Calculated properties

compound	case	theory	remark	result
hydroxylated bixbyite In2O3(111) with a bridging OH coverage of 3.4 per nm², in which 2.3 OH per nm² have been replaced by F	periodic surface cell, 1.78 nm² in area	r²SCAN+rVV10	-	mean net atomic charge (Bader) before modification, surface In that gains 1 added F neighbours 1.96 e; final-state mean Bader charge of surface indium bonded to 1 added F 1.98 e; mean d(In–O) of intact back bonds, pre-modification, surface In receiving 1 added F 2.200 Å; average length of the unbroken In–O back bonds after surface modification, for surface In atoms with 1 added F attached 2.193 Å
Cl adsorbed on clean Ge(100)-p(2×2) with tilted dimers, 12.5 atoms/nm²	periodic surface cell, 1.28 nm² in area	r²SCAN+rVV10	a rebuilt layer, which a real surface needn't reach	initial mean Bader charge on lifted surface Ge with 2 bonds to added Cl 0.07 e; mean Bader charge of lifted surface Ge bonded to 2 Cl from the added atoms, after modification 1.04 e; avg. d(Ge–Ge) of intact backbonds before modification (lifted surface Ge bound to 2 added Cl) 2.531 Å; final (post-modification) average length of the surviving Ge–Ge back bonds of a lifted surface Ge that has gained 2 Cl from the added atoms 2.503 Å
iridium (111) surface, bare before adsorption, with 7.9 × 10¹⁴ I atoms/cm² adsorbed	periodic surface cell, 0.76 nm² in area	r²SCAN+rVV10	-	mean net atomic charge (Bader) before modification, surface Ir that gains 1 added I neighbours -0.07 e; final-state mean Bader charge of surface iridium bonded to 1 added I -0.02 e; starting mean length of the surviving Ir–Ir back bonds at surface Ir to which 1 added I will be bonded 2.699 Å; d_bb(Ir–Ir), mean over intact back bonds, after modification, surface Ir bonded to 1 added I 2.703 Å
α-cristobalite SiO2(101) with 4.9 single silanols per nm², after adsorbing 2.5 HCl per nm²	1.63 nm² cell	r²SCAN+rVV10	-	mean net atomic charge (Bader) before modification, surface Si that gains 1 added Cl neighbours 3.35 e; final-state mean Bader charge of surface silicon bonded to 1 added Cl 3.30 e; mean d(Si–O) of intact back bonds, pre-modification, surface Si receiving 1 added Cl 1.617 Å; average length of the unbroken Si–O back bonds after surface modification, for surface Si atoms with 1 added Cl attached 1.609 Å
surface-fluorinated α-Al2O3(0001) having 15.3 bridge-bonded F/nm² and then taking up 1.5 HF/nm²	periodic surface cell, 1.37 nm² in area	r²SCAN+rVV10	a rebuilt layer, which a real surface needn't reach	initial mean Bader charge on lifted surface O with 2 bonds to added H -1.73 e; mean Bader charge of lifted surface O bonded to 2 H from the added atoms, after modification -1.27 e; initial mean length of the O–Al back bonds that survive modification, for surface O that ends up lifted and bonded to 2 added H 1.919 Å; final mean length of the O–Al back bonds that survive modification, for surface O lifted and bonded to 2 added H 1.951 Å
platinum (111) surface, bare before adsorption, with 3.7 × 10¹⁴ O atoms/cm² adsorbed	periodic surface cell, 0.80 nm² in area	r²SCAN+rVV10	r2SCAN+rVV10's magnetism here may be an artefact	mean net atomic charge (Bader) before modification, surface Pt that gains 1 added O neighbours -0.05 e; final-state mean Bader charge of surface platinum bonded to 1 added O 0.24 e; starting mean length of the surviving Pt–Pt back bonds at surface Pt to which 1 added O will be bonded 2.782 Å; d_bb(Pt–Pt), mean over intact back bonds, after modification, surface Pt bonded to 1 added O 2.793 Å
initially bare AlN(10-10), after adsorbing 19.4 F per nm²	0.93 nm² cell	r²SCAN+rVV10	a rebuilt layer, which a real surface needn't reach	initial mean Bader charge on lifted surface Al with 4 bonds to added F 2.43 e; mean Bader charge of lifted surface Al bonded to 4 F from the added atoms, after modification 2.61 e
surface formed by adsorbing HCl on bare rutile TiO2(110) at an areal density of 0.9 nm⁻²	periodic surface cell, 1.15 nm² in area	r²SCAN+rVV10	sensitive to the slab's thickness	mean net atomic charge (Bader) before modification, surface O that gains 1 added H neighbours -1.04 e; final-state mean Bader charge of surface oxygen bonded to 1 added H -1.24 e; mean d(O–Ti) of intact back bonds, pre-modification, surface O receiving 1 added H 1.818 Å; average length of the unbroken O–Ti back bonds after surface modification, for surface O atoms with 1 added H attached 2.006 Å
initially bare amorphous InGaZnO4, after replacing 7.7 O per nm² by 2 Cl each	1.16 nm² cell	r²SCAN+rVV10	a rebuilt layer, which a real surface needn't reach; one patch of a glass that a learned potential made	mean net atomic charge (Bader) before modification, surface Ga that gains 1 added Cl neighbours 1.95 e; final-state mean Bader charge of surface gallium bonded to 1 added Cl 1.86 e; mean d(Ga–O) of intact back bonds, pre-modification, surface Ga receiving 1 added Cl 1.863 Å; average length of the unbroken Ga–O back bonds after surface modification, for surface Ga atoms with 1 added Cl attached 1.866 Å
restructured a-HfO2 with F after adsorption of 6.7 HF molecules per nm²	periodic surface cell, 1.20 nm² in area	r²SCAN+rVV10	a rebuilt layer, which a real surface needn't reach; one patch of a glass that a learned potential made	mean net atomic charge (Bader) before modification, surface Hf that gains 1 added F neighbours 2.71 e; final-state mean Bader charge of surface hafnium bonded to 1 added F 2.75 e; mean interatomic distance prior to modification along the retained back-bonds to F and O neighbours, for surface Hf later bound to 1 newly introduced F 2.131 Å; mean bond length of the unbroken Hf–F and Hf–O backbonds after surface modification (surface Hf bound to 1 of the added F atoms) 2.113 Å
rearranged bare β-Ga2O3(010) after HBr adsorption to a coverage of 7.3 nm⁻²	periodic surface cell, 1.37 nm² in area	r²SCAN+rVV10	a rebuilt layer, which a real surface needn't reach	mean net atomic charge (Bader) before modification, surface O that gains 1 added H neighbours -1.27 e; final-state mean Bader charge of surface oxygen bonded to 1 added H -1.29 e; mean d(O–Ga) of intact back bonds, pre-modification, surface O receiving 1 added H 1.905 Å; average length of the unbroken O–Ga back bonds after surface modification, for surface O atoms with 1 added H attached 1.910 Å
β-Si3N4(10-10) with 6.8 HF/nm² adsorbed on the bare surface	periodic surface cell, 1.32 nm² in area	r²SCAN+rVV10	a rebuilt layer, which a real surface needn't reach	initial mean Bader charge on lifted surface Si with 2 bonds to added F 3.11 e; mean Bader charge of lifted surface Si bonded to 2 F from the added atoms, after modification 3.30 e; initial mean length of the Si–N back bonds that survive modification, for surface Si that ends up lifted and bonded to 2 added F 1.694 Å; final mean length of the Si–N back bonds that survive modification, for surface Si lifted and bonded to 2 added F 1.728 Å
hydroxyl-covered MgO(111) with a starting bridging OH coverage of 13.1 nm⁻², after HF adsorption to 4.4 nm⁻²	periodic surface cell, 0.92 nm² in area	r²SCAN+rVV10	a rebuilt layer, which a real surface needn't reach	initial mean Bader charge on lifted surface O with 1 bonds to added H -1.43 e; mean Bader charge of lifted surface O bonded to 1 H from the added atoms, after modification -1.23 e
rhodium (111) surface, bare before adsorption, with 12.1 × 10¹⁴ H atoms/cm² adsorbed	periodic surface cell, 0.75 nm² in area	r²SCAN+rVV10	its electronic state is in doubt; r2SCAN+rVV10's magnetism here may be an artefact	mean net atomic charge (Bader) before modification, surface Rh that gains 2 added H neighbours -0.05 e; final-state mean Bader charge of surface rhodium bonded to 2 added H 0.08 e; starting mean length of the surviving Rh–Rh back bonds at surface Rh to which 2 added H will be bonded 2.668 Å; d_bb(Rh–Rh), mean over intact back bonds, after modification, surface Rh bonded to 2 added H 2.674 Å
initially clean RuAl(110) after adsorption of 1.0 O atoms per nm²	periodic surface cell, 1.00 nm² in area	r²SCAN+rVV10	r2SCAN+rVV10's magnetism here may be an artefact	mean net atomic charge (Bader) before modification, surface Ru that gains 1 added O neighbours -1.83 e; final-state mean Bader charge of surface ruthenium bonded to 1 added O -1.19 e; mean d(Ru–Al) of intact back bonds, pre-modification, surface Ru receiving 1 added O 2.577 Å; average length of the unbroken Ru–Al back bonds after surface modification, for surface Ru atoms with 1 added O attached 2.632 Å
initially bare (10-10)-oriented GaN after a surface uptake of 9.1 × 10¹⁴ HCl/cm²	periodic surface cell, 0.99 nm² in area	r²SCAN+rVV10	a rebuilt layer, which a real surface needn't reach	mean net atomic charge (Bader) before modification, surface N that gains 1 added H neighbours -1.60 e; final-state mean Bader charge of surface nitrogen bonded to 1 added H -1.53 e; mean d(N–Ga) of intact back bonds, pre-modification, surface N receiving 1 added H 1.885 Å; average length of the unbroken N–Ga back bonds after surface modification, for surface N atoms with 1 added H attached 1.929 Å